First-principles data

compound, system, functional, remark, average high-frequency dielectric constant ε∞
monoclinic (P21/c) HfO2 with Sm on 6.25% of the cation sites and compensating vacancies on 1.56% of the O sites, "stress-free, one quasi-random Hf30Sm2O63 cell", r2SCAN, not checked against measurements, 4.49
"Ce-doped m-Hf0.5Zr0.5O2 (P21/c), 9.38 cat% Ce", "fully relaxed, single Zr15Hf14Ce3O64 SQS", r2SCAN, not checked against measurements, 4.88